First-principles data

Q: What does HSE06 ΔSCF on r2SCAN+rVV10 geometries give for a Hf atom (in C4H11HfN2; bonded to 2 N and C, and to 2 O of the surface) of the adsorbed product of the step O-Hf(NMe2)3* → O-Hf(NMe2)(NMeCH2)* + HNMe2 (earlier: Hf(NMe2)4 binds at O-H and loses NMe2 as HNMe2) on hydroxylated monoclinic HfO2(-111), with 2.3 terminal OH and 2.3 bridging OH per nm² (coverage 0.76 per nm²) (remark: not checked against measurements; the product may have lower forms; less sure for a transition metal in a compound)?
A: The core-level Hf 4f7/2 binding-energy shift (relative to Hf bonded to 4 N in gaseous Hf(NMe2)4) is 0.22 eV.